First-principles data

- β-Ga2O3 in C2/m, Mn on Ga's site, charge +1, spin 3/2, on the Ga site with 6 O at a mean 2.00 Å, about Cs symmetry, nucleus: Mn with 6 O at 1.87 to 1.97 Å, part of the defect and with the most spin: r2SCAN on HSE06 geometries (remark: not checked against measurements) e²Qq/h (⁵⁵Mn) 10.4 MHz
- monoclinic HfO2, manganese at the hafnium position, charge -2, spin 5/2, about C1 symmetry, nucleus: Mn with 7 O at 2.09 to 2.44 Å, part of the defect and with the most spin: HSE06 (remark: not checked against measurements) e²Qq/h (⁵⁵Mn) 17.0 MHz, quadrupole asymmetry parameter 0.26
- 4H-SiC, manganese at the silicon position, 4H polytype, charge +1, spin 1, on the hexagonal site of Si, about C3v symmetry, nucleus: Mn with 4 C at 1.91 to 1.92 Å, part of the defect and with the most spin: HSE06 (remark: not checked against measurements; may be spin-contaminated) e²Qq/h (⁵⁵Mn) 2.20 MHz, quadrupole asymmetry parameter 0.00
- wurtzite ZnO in P6_3mc, manganese at the zinc position, charge +1, spin 2, about Cs symmetry, nucleus: Mn with 4 O at 1.88 to 1.94 Å, part of the defect and with the most spin: DD-PBE0 on HSE06 geometries (remark: not checked against measurements) e²Qq/h (⁵⁵Mn) -56.8 MHz
- Si-I, manganese-boron pair (Mn_i–B_Si), charge 0, spin 2, about Cs symmetry, nucleus: Mn with 1 B at 2.25 Å and 9 Si at 2.41 to 2.81 Å, part of the defect and with the most spin: r2SCAN on HSE06 geometries (remark: not checked against measurements) e²Qq/h (⁵⁵Mn) -28.9 MHz